Within r²SCAN+rVV10, tetragonal germanium dioxide (100) with a hexagonal rhenium(10-10) overlayer (remark: this method failed a lab check: work of separation) is found to have an interface separation energy of 3.61 J m⁻². Within r²SCAN+rVV10 with HSE06 band edges, Pnma Sb2S3(100) on P63mc GaN(11-20) is found to have an Ev(Sb2S3) - Ev(GaN) of 1.11 eV and an Ec(Sb2S3) - Ec(GaN) of -0.307 eV. Within r²SCAN+rVV10, Ruddlesden-Popper Ca3Ti2O7(100) with an α-Al(110) overlayer, coincidence cell 3 (remark: this method failed a lab check: work of separation) is found to have an interface separation energy of 1.58 J m⁻². Within r²SCAN+rVV10 with HSE06 band edges, P2/c MgWO4(110) on Pm-3m BaSnO3(110), fit 2 is found to have an Ev(MgWO4) - Ev(BaSnO3) of -0.485 eV and an Ec(MgWO4) - Ec(BaSnO3) of 1.74 eV. Within r²SCAN+rVV10, hexagonal holmium(10-11) with an orthorhombic Zr2Se(010) overlayer is found to have an interface separation energy of 2.69 J m⁻², a shortest interatomic distance across the interface of 2.78 Å and a contact potential difference of 0.456 eV. Ca3SbI3 [I4132] was studied in r²SCAN+rVV10, where its atomic volume equals 36 Å³/atom. Hf4N3 [R3m] was studied in DFT (r2SCAN), where its density equals 13.55 g/cm3, its decomposition energy ΔEd (compound minus competing phases) equals 53 meV atom⁻¹, its atomisation energy per atom equals 7.33 eV/atom and its DOS at EF equals 0.38 per eV per atom. wurtzite-derived Zn2PN3(100) on a hexagonal zinc oxide (10-10) substrate was studied in r²SCAN+rVV10 with HSE06 band edges, where its Ev(Zn2PN3) - Ev(ZnO) equals 0.690 eV and its Ec(Zn2PN3) - Ec(ZnO) equals 2.38 eV. the In0.125Al0.375Ga0.5As0.1875Sb0.8125/In0.1875Al0.8125As0.125Sb0.875 heterojunction on a (001) In0.3125Ga0.6875Sb substrate was studied in HSE06 with spin–orbit coupling, where its Ec(In0.1875Al0.8125As0.125Sb0.875) - Ec(In0.125Al0.375Ga0.5As0.1875Sb0.8125) equals 0.474 eV, its Ev(In0.125Al0.375Ga0.5As0.1875Sb0.8125) - Ev(In0.1875Al0.8125As0.125Sb0.875) equals 0.229 eV, its calculated band gap of In0.125Al0.375Ga0.5As0.1875Sb0.8125 equals 0.663 eV and its calculated band gap of In0.1875Al0.8125As0.125Sb0.875 equals 1.37 eV. cubic silicon(110) with an antiperovskite Sr3BiN(110) overlayer was studied in r²SCAN+rVV10, where its interface separation energy equals 1.18 J m⁻², its shortest interatomic distance across the interface equals 2.63 Å and its interface dipole equals -2.92 eV. Within r²SCAN+rVV10 with HSE06 band edges, Fm-3m Ba2MgWO6(110) on P21/m TiS3(10-1) is found to have an Ev(Ba2MgWO6) - Ev(TiS3) of -2.01 eV and an Ec(Ba2MgWO6) - Ec(TiS3) of 1.19 eV. orthorhombic nickel monosilicide (001) with a L12 CuAu3(110) overlayer was studied in r²SCAN+rVV10, where its interface separation energy equals 2.87 J m⁻², its shortest interatomic distance across the interface equals 2.31 Å and its contact potential difference equals 0.150 eV. ZrCuGeSi [P4/nmm] was studied in DFT (r2SCAN), where its atomic volume equals 16 Å³/atom. monoclinic HgCdO2(100) with a Mn5Si3-type Y5Si3(10-10) overlayer was studied in r²SCAN+rVV10 (remark: this method failed a lab check: work of separation), where its interface separation energy equals 4.29 J m⁻². cubic silver oxide (110) on a cubic scandium oxide (110) substrate was studied in r²SCAN+rVV10 with HSE06 band edges, where its Ev(Ag2O) - Ev(Sc2O3) equals 0.881 eV and its Ec(Ag2O) - Ec(Sc2O3) equals -3.77 eV. the β-In0.25Ga1.75O3/β-Al0.75In0.25GaO3 heterojunction on a (010) β-Ga2O3 substrate was studied in a dielectric-dependent hybrid with spin–orbit coupling (remark: this method failed a lab check: barrier for holes), where its Ev(β-In0.25Ga1.75O3) - Ev(β-Al0.75In0.25GaO3) equals -0.0368 eV.